Formula & Space group & System & Functional & Remark & Result \\
\hline
4H-SiC & P63mc & As on Si's site next to Cl on C's site, 4H polytype, charge +2, on the Si site with 4 C at 1.89 to 1.90 Å and the C site with 4 Si at 1.89 Å, atom: As with 3 C at 1.91 to 1.92 Å and 2 Si at 2.47 Å, part of the defect & HSE06 ΔSCF on r2SCAN geometries & such values missed their lab check & As 3d XPS chemical shift vs. As on the Si site (q = +1) -1.40 eV \\
CuAu-type GaInAs$_{2}$ & - & vacancy-sulfur pair (V$_{In}$–S$_{As}$), In and Ga in alternate (001) planes (the real alloy is mostly random), charge -2, atom: As with 2 Ga at 2.45 Å and 1 In at 2.61 Å, 2.2 Å from the defect & r2SCAN ΔSCF & such values missed their lab check; one k-point can split like atoms by about 0.3 eV & As 3d BE shift vs. pristine crystal -0.92 eV; As 3d initial-state CLS vs. defect-free bulk -0.91 eV; final-state relaxation contribution to the As 3d BE shift from the perfect-lattice value -0.01 eV \\
overlayer of Al$_{2}$O$_{3}$ on (001)-oriented In$_{0.5}$Ga$_{0.5}$As terminated by arsenic atoms & - & As atom (bonded to 1 O at 2.00 Å, 1 Ga at 2.51 Å and 1 In at 2.70 Å; bonded to the added O; 1.1 Å into the In0.5Ga0.5As from the interface) at an As dangling bond (backed by one Al, one Ga and one In) with added OH (charge 0; 0.6 Å into the In0.5Ga0.5As from the interface) in a stack & HSE06 ΔSCF & atoms' shifts narrowly missed their lab check; one small model of the interface; the alloy is an ordered stand-in & As 3d core-level shift relative to the same atom in the defect-free structure 0.39 eV \\
zinc-blende GaAs & F-43m & interstitial Ag, charge +1, atom: As with 4 Ga at 2.46 to 2.54 Å and 1 Ag at 2.88 Å, 2.9 Å from the defect & HSE06 ΔSCF on r2SCAN geometries & such values missed their lab check; one k-point can split like atoms by about 0.3 eV & As 3d BE shift vs. pristine crystal 0.26 eV \\
fully strained Al$_{0.25}$Ga$_{0.75}$As on (001) GaAs & - & As atom (bonded to 3 Ga at 2.43 to 2.44 Å and 1 Al at 2.44 Å; 2.8 Å from the defect's centre; 5.0 Å into the Al0.25Ga0.75As from the interface) at interstitial H (charge -1; 4.8 Å into the Al0.25Ga0.75As from the interface) in a stack & r2SCAN ΔSCF on HSE06 geometries & atoms' shifts narrowly missed their lab check; one small model of the interface; the alloy is an ordered stand-in & As 3d core-level shift relative to the same atom in the defect-free structure -0.44 eV \\